First-principles data

We ran r²SCAN on CaBeAsH (space group R-3m) and found that its average electron effective mass is 0.46 mₑ.
We ran r²SCAN on BaMnPoO6 (space group P312) and found that its average electron effective mass is 1.20 mₑ.
We ran r2SCAN+U+rVV10 on Cl$_{6}$MnNaTl$_{3}$ (space group R$\bar{3}$c) and found that its size of the Cl NMR quadrupolar coupling C$_{Q}$ is 8.18 MHz and its highest-frequency Cl NQR line is 4.09 MHz.
We ran r²SCAN on Fe$_{5}$IrNi$_{2}$ (space group I4/mmm) and found that its volume dependence of the magnetic moment, ∂ln m/∂ln V is 0.57 and its incompressibility K is 191 GPa.
We ran r2SCAN+rVV10 shifted to the HSE06 gap on C$_{11}$H$_{12}$O$_{5}$N$_{2}$ (space group P1) and found that its RI (long-wavelength limit) is 1.72, its electronic dielectric constant is 2.97, its refractive index at 589 nm is 1.77, its long-wavelength Δn is 0.233, its birefringence Δn at 589 nm is 0.264 and its ν$_{d}$ is 21.
We ran r²SCAN on AlNi$_{5}$ (space group C2/m) and found that its ΔE$_{f}$ is -0.2 eV per atom.
We ran r²SCAN on Al$_{3}$Ge$_{2}$Hf$_{3}$Ni (space group P$\bar{6}$2m) and found that its average QTAIM charge of Hf is 1.38 e, its average QTAIM charge of Ni is -3.31 e, its average QTAIM charge of Al is 1.28 e and its average QTAIM charge of Ge is -2.34 e.
We ran r2SCAN+U on O$_{9}$Ra$_{3}$Ta$_{2}$Ti (space group P$\bar{1}$) and found that its hole effective mass m$_{h}$* at 24° to the [01$\bar{1}$] axis is 1.4 mₑ, its hole effective mass m$_{h}$* at 14° to the [011] axis is 4.0 mₑ and its hole effective mass at 6 degrees from the direction perpendicular to the bc plane is 17 mₑ.
We ran r²SCAN on Au$_{3}$CrPd$_{4}$ (space group Pmma) and found that its nearest-neighbour bond length d(Cr–Pd) is 2.77 Å and its nearest-neighbour bond length d(Pd–Au) is 2.78 Å.
When Ni5Si3 (space group C2/c) is calculated with r²SCAN, the intraband plasma frequency is 3.56 eV, the root-mean-square Fermi velocity is 3.36 ×10⁵ m/s, the ρ·λ is 14.1 ×10⁻¹⁶ Ω m², the plasma frequency along the direction where it is lowest is 3.45 eV, the maximum Drude plasma frequency is 3.64 eV and the ρλ product along the best axis is 13.5 ×10⁻¹⁶ Ω m².
We ran r²SCAN on Mg$_{2}$PdSi$_{2}$ (space group C2/m) and found that its λ at the reflectance dip is 610 nm and its dip reflectance is 44 %.
When Pd$_{8}$Se$_{2}$Te (space group C2/m) is calculated with r²SCAN, the average QTAIM charge of Pd is -0.02 e, the average QTAIM charge of Te is 0.39 e and the average QTAIM charge of Se is -0.13 e.
When CrF$_{5}$Hg (space group C2/c) is calculated with r2SCAN+U, the energy above the convex hull is 32 meV atom⁻¹, the volumetric mass density is 5.87 g/cm³ and the formation energy with SOC is -2.396 eV per atom.
When GeMgV (space group P4/nmm) is calculated with r²SCAN, the electronic density of states at the Fermi level N(E$_{F}$) is 0.10 per eV per atom.
When Mn$_{4}$MoNb$_{5}$ (space group P4/mmm) is calculated with r²SCAN, the ΔE$_{f}$ is 0.0 eV per atom.
When Cr$_{2}$HgO$_{4}$ (space group Fd$\bar{3}$m) is calculated with r2SCAN+U shifted to the HSE06 gap, the α$_{dir}$(589 nm) is 0.00 per μm and the theoretical maximum power conversion efficiency of a 0.5 μm thick solar cell from direct absorption is 2.5 %.